According to DD-PBE0 on HSE06 geometries, a substitutional C impurity neighboring a substitutional N impurity in germanium (Ge) (at the measured lattice, charge -2, spin 1/2, about C1 symmetry, nucleus: Ge with 4 Ge at 2.45 to 2.54 Å, 5.61 Å from the atom with the most spin) (remark: probably depends on the cell's size; rough, as it's sensitive to the k-mesh; the isotropic part lacks core polarization) has an isotropic ⁷³Ge hyperfine coupling a of -20.8 MHz and an axial ⁷³Ge hyperfine coupling b (A∥ = a + 2b) of -3.09 MHz.
According to HSE06, interstitial vanadium in zinc-blende SiGe in F-43m, No. 216 (an ordered alloy, charge +1, spin 2, about Td symmetry, nucleus: Ge with 4 Si at 2.40 Å, 6.21 Å from the atom with the most spin, mean of 24 alike) (remark: the ground state is unsure; a mean over unlike nuclei or directions; the isotropic part lacks core polarization) has an isotropic ⁷³Ge hyperfine coupling a of -0.45 MHz and an axial ⁷³Ge hyperfine coupling b (A∥ = a + 2b) of -0.04 MHz.
At the DD-PBE0 on HSE06 geometries level, Ir incorporated on the Ge sublattice in argutite (germania) (charge 0, spin 1/2, about D2h symmetry, nucleus: Ge with 6 O at 1.88 to 1.91 Å, 3.44 Å from the atom with the most spin, mean of 4 alike) (remark: the isotropic part lacks core polarization) shows an isotropic ⁷³Ge hyperfine coupling a of 0.87 MHz and an axial ⁷³Ge hyperfine coupling b (A∥ = a + 2b) of -0.04 MHz.